{"compound": "NiCp(NO) adsorbed on Al/Ni-terminated NiAl(110) precovered with 3.0 (Cp) per nm²", "system": "supercell area of 1.64 nm²", "method": "rev-vdW-DF2", "shortest bond from adsorbate Ni to surface Ni [Å]": 2.50, "shortest bond from adsorbate Ni to surface Al [Å]": 2.61, "shortest bond from adsorbate N to surface Ni [Å]": 1.89, "shortest bond from adsorbate N to surface Al [Å]": 1.90, "shortest bond from adsorbate O to surface Al [Å]": 1.85, "longest Ni-C bond length within the adsorbate [Å]": 2.28}